monoclinic ZrO2 (P21/c), Cl on O's site next to Y on Zr's site, charge -1, spin 1/2, on the O site with 3 Zr at a mean 2.09 Å, about C1 symmetry, nucleus: Zr with 7 O at 2.00 to 2.34 Å, 3.29 Å from the atom with the most spin; PBEsol on HSE06 geometries (remark: hardly checked against measurements for such a metal; the orbital term is left out, and may be large; the isotropic part lacks core polarization); Zr-91 spin-dipolar hyperfine constant A_dip (A∥ = A_iso + 2A_dip): -0.68 MHz
low-cristobalite SiO2(101) (single-silanol coverage: 4.9 nm⁻²), band of the Si-O stretch of OH bonded to Si (mixed with the bend of OH bonded to Si; motion of the slab's own bonds; the higher in wavenumber of 2 such; 2 modes per cell) at the reacting site after the step O-H* + Hf(MeCp)2Me(OMe) → O-Hf(MeCp)2Me* + MeOH, cell covering 1.6 square nanometres; GGA-PBEsol (remark: not checked against measurements; the product may have lower forms; rough, from few k-points); infrared band strength per cell, summed over the two in-plane axes: 140 km/mol
a Ga vacancy with added H near the interface of Si3N4 on the polar faces of Al0.25Ga0.75N, 3.2 Å into the Al0.25Ga0.75N from interface 1, the metal face, (0001), of Al0.25Ga0.75N against Si3N4; r2SCAN meta-GGA (remark: one site in one model; not checked against measurements); binding energy (positive if bound) relative to interstitial H 5.8 Å into the Al0.25Ga0.75N, Fermi level at mid-gap of Al0.25Ga0.75N: 2.93 eV; hydrogen binding energy (> 0 if bound) relative to the interstitial 5.8 Å within Al0.25Ga0.75N, E_F at the CBM of Al0.25Ga0.75N: 2.86 eV
V_O–F complex near the interface of Al2O3 with As-terminated In0.5Ga0.5As(001), 1.8 Å inside the amorphous Al2O3 layer from interface 1, the top As-terminated (001) In0.5Ga0.5As face; r2SCAN meta-GGA (remark: one site in one model; not checked against measurements); energy released on binding a free F atom, with the defect in charge state 0 both before and after: 6.05 eV; energy released on binding a free F atom, with the defect in charge state -1 both before and after: 6.71 eV; E_bind(F) (relative to the isolated atom, ε_F at the VBM of In0.5Ga0.5As, positive if exothermic): 6.27 eV; E_bind(F) (isolated-atom reference, exothermic positive, E_F at midgap of In0.5Ga0.5As): 6.17 eV; F binding energy E_b (free-atom reference, positive if bound, E_F at the In0.5Ga0.5As CBM): 6.08 eV
amorphous In-Ga-Zn-O (In:Ga:Zn = 3:1:2), In atom (bonded to 5 O; to 6 O without the defect; 2.45 Å from the defect) at an O vacancy (charge 0; the missing O was bonded to 3 In and 1 Ga; nearest metals In at 1.5 Å, Ga at 1.8 Å, In at 2.3 Å, In at 2.4 Å and Zn at 3.0 Å); LAK on r2SCAN geometries (remark: such values missed their lab check, which had only other elements; a learned potential made the glass; it may ionize in a larger cell); ¹¹⁵In quadrupole coupling C_Q (eQV_zz/h): -125 MHz
the reaction AlH(CH3)2* → Al(CH3)2* + H* on Al/Ir-terminated IrAl(110) precovered with 2.9 PF3 per nm², 1.02 nm² cell; harmonic transition-state theory on RPBE//rev-vdW-DF2 (remark: no saddle, as the path falls straight to the products); log10 of the reactive sticking probability at 300 °C, assuming no blocking by the layer: 0.0
CoSi2 (Fm-3m), randomly placed interstitial C atoms, 2.9 per 100 lattice sites, begun on the site that a learned potential chose; LDA on PBEsol geometries (remark: the interstitials may not be on their most stable site; not fully relaxed); g(E_F), electronic density of states per atom at the Fermi level: 0.26 states/(eV atom)
Ni3Si (trinickel silicide) (Pm-3m), K diffusing by the vacancy mechanism, substituting for Ni, as a complex with a vacant Ni site; RPBE on r2SCAN geometries (remark: the same calculation in r2SCAN missed its lab check); activation energy for diffusion with a frozen-in vacancy concentration: 0.44 eV
HfZrO4 (Pc), Ga on Hf's site next to a vacancy of O, polar orthorhombic phase, Hf and Zr in alternate (001) planes, charge -3, on the O site with 2 Hf at 2.04 to 2.14 Å and 1 Zr at 2.17 Å; r2SCAN meta-GGA (remark: such values missed their lab check); initial-state O 1s core-level binding-energy shift relative to the perfect crystal, averaged over 2 atoms 3.2 Å from the defect center (2nd highest value among 3 site types at that distance): -0.33 eV; initial-state O 1s core-level binding-energy shift relative to the perfect crystal (single atom 3.2 Å from the defect center, highest value among 3 inequivalent sites at that distance): -0.27 eV; initial-state shift in O 1s core-electron binding energy (ΔCEBE) from its perfect-crystal value, for a single atom 3.3 Å from the defect center: -0.09 eV; initial-state shift in O 1s core-electron binding energy (ΔCEBE) from its perfect-crystal value, for a single atom 3.4 Å from the defect center: -0.99 eV; initial-state shift in O 1s core-electron binding energy (ΔCEBE) from its perfect-crystal value, for a single atom 3.6 Å from the defect center: -0.29 eV
tetragonal strontium titanate, H–Al complex (H_i–Al_Ti), charge 0, C1 but nearly Cs symmetry, local vibrational mode: the highest of 3, mainly a stretch of O-H; r2SCAN meta-GGA (remark: the perfect host has unstable modes in r2SCAN; the neighbours' giving way would lower it by roughly 3%); anharmonic fundamental frequency in the independent-mode approximation: 3388 cm⁻¹; anharmonic wavenumber of the first overtone: 6558 cm⁻¹; ν_anh(0→1) with D replacing H: 2507 cm⁻¹; frequency ratio r = ω_H/ω_D including anharmonicity: 1.351; anharmonic frequency shift relative to the harmonic value: -5.7 %
Ta(CH3O)5 on N-terminated ε-TaN(10-11); rev-vdW-DF2 (remark: this method missed its lab check; some starts fell apart, so it may be short-lived); surface binding energy of the adsorbate, E_b (negative if bound): -4.59 eV; ΔE_form (ref. Ta(s), CH4(g), H2O(g), H2(g)): -2.58 eV
reactant complex of the gas-phase ligand exchange AlH(CH3)2 + Al(N(CH3)2)3 → AlH(N(CH3)2)(CH3) + Al(N(CH3)2)2(CH3), multiplicity: singlet; ωB97M-V//ωB97X-D3(BJ) (remark: not checked against measurements); 298 K enthalpy referenced to the isolated reactants: -170.4 kJ/mol
Ti2N (dititanium nitride) (P42/mnm), Y diffusing by the vacancy mechanism, substituting for Ti, as a complex with a vacant Ti site; r2SCAN meta-GGA (remark: this method missed its lab check); activation energy for diffusion with a frozen-in vacancy concentration: 2.10 eV
amorphous In-Ga-Zn oxide (In:Ga:Zn = 2:3:1), Ga atom (bonded to 4 O; 3.90 Å from the defect) at an O vacancy holding one H (charge +1; as H on metal; the missing O was bonded to 1 In, 1 Ga and 1 Zn; nearest metals In at 1.7 Å, Zn at 2.1 Å, Ga at 2.4 Å, In at 3.2 Å and In at 3.4 Å); r2SCAN meta-GGA (remark: not checked against measurements; a learned potential made the glass; includes a lasting rearrangement of the glass; without the cell's charged background, about 0.2 eV higher per unit of positive charge; with the core hole its sign may differ); initial-state Ga 1s core-level shift (CLS) from the mean Ga binding energy in the defect-free film: 0.11 eV; initial-state gallium 1s core-electron binding energy minus that of the same atom without the defect: -0.20 eV
polar orthorhombic Hf0.5Zr0.5O2 (space group Pca2_1) with 9.38% of the cations replaced by La and 9.38% by V, fully relaxed (zero stress), one Hf13Zr13La3V3O64 SQS realization, single ferroelectric domain, Voigt axes 1 ∥ long lattice vector and 3 ∥ P counted from fluorite; r2SCAN meta-GGA (remark: not checked against measurements; the polar phase is strongly distorted; uncertain, as one strain is very soft); piezoelectric charge coefficient (d31): -174.7 pm/V; piezoelectric charge coefficient (d32): -25.9 pm/V; piezoelectric charge coefficient (d15): -199.1 pm/V; piezoelectric charge coefficient (d24): 43.9 pm/V
aqueous conversion of [Bi(C2H3O2)2(H2O)5]⁺ (distorted dodecahedral, singlet, ligand bound by 3 carboxyl O) to [Bi(C2H3O2)2(H2O)3]⁺ (capped trigonal prismatic, singlet, ligand bound by 4 carboxyl O), balanced by liquid water; ligand, in any protonation state: acetate; PBE0-D3(BJ)/SMD//B3LYP-D4 with no outer waters (remark: not checked against measurements); standard Gibbs energy change at 25 °C: -16.7 kJ/mol